Within r2SCAN+D3(BJ), Ba2AlTaO6 in Fm-3m is found to have a wavenumber of the lowest-lying optical phonon at the Brillouin zone centre (negative if imaginary) of 142.7 cm⁻¹, an average electronic part of the relative permittivity of 4.318, a directionally averaged long-wavelength refractive index of 2.078 and a birefringence (ne − no) of 0.000.
TaWGe2 (tantalum tungsten germanide) in No. 6 was studied in GGA-PBEsol, where its wavenumber of the lowest-lying optical phonon at the Brillouin zone centre (negative if imaginary) equals 49.48 cm⁻¹.
Mg2C3 (magnesium carbide) in No. 12 (+3.6% uniaxial strain along [001], other dimensions held) was studied in r²SCAN, where its wavenumber of the lowest-lying optical phonon at the Brillouin zone centre (negative if imaginary) equals 230.7 cm⁻¹.
Within HSE, PdSi2 (palladium silicide) in No. 225 (on the lattice of NiSi2) is found to have a wavenumber of the lowest-lying optical phonon at the Brillouin zone centre (negative if imaginary) of 368.0 cm⁻¹.
Within GGA-PBEsol, Ag2CdGeS2Se2 in No. 42 (on the lattice of Ag2CdSnS2Se2) is found to have a wavenumber of the lowest-lying optical phonon at the Brillouin zone centre (negative if imaginary) of 38.20 cm⁻¹.
Within GGA-PBEsol, LaPtGe2Al in I4mm is found to have a wavenumber of the lowest-lying optical phonon at the Brillouin zone centre (negative if imaginary) of 74.70 cm⁻¹.
Within PET-OMat-S (machine-learned potential), CaP3 (calcium phosphide) in No. 12 is found to have a wavenumber of the lowest-lying optical phonon at the Brillouin zone centre (negative if imaginary) of 69.97 cm⁻¹.
Al5AsSb4 in I-4 was studied in r²SCAN, where its wavenumber of the lowest-lying optical phonon at the Brillouin zone centre (negative if imaginary) equals 87.75 cm⁻¹, its mean κ_lat (T = 300 K) equals 39.98 W m⁻¹ K⁻¹, its in-plane (⊥ c) lattice thermal conductivity at 300 K equals 39.91 W m⁻¹ K⁻¹, its c-axis phonon thermal conductivity κph at T = 300 K equals 40.13 W m⁻¹ K⁻¹ and its mean phonon thermal conductivity κph at 300 K, excluding phonon-isotope scattering equals 41.03 W m⁻¹ K⁻¹.
Within CHGNet 0.3.0 (machine-learned potential), B2Al4P5As in No. 156 (-0.75% biaxial strain in the (0001) plane) is found to have a wavenumber of the lowest-lying optical phonon at the Brillouin zone centre (negative if imaginary) of 35.11 cm⁻¹.
Fe8B3C in P422 was studied in MACE-MPA-0 (machine-learned potential), where its wavenumber of the lowest-lying optical phonon at the Brillouin zone centre (negative if imaginary) equals -287.4 cm⁻¹.
Within HSE06+D3, Al2S2BrI in No. 25 is found to have a wavenumber of the lowest-lying optical phonon at the Brillouin zone centre (negative if imaginary) of 64.84 cm⁻¹.
Within PET-OMAD-S (machine-learned potential), In2BiSbS4 in P2/m is found to have a wavenumber of the lowest-lying optical phonon at the Brillouin zone centre (negative if imaginary) of 17.75 cm⁻¹.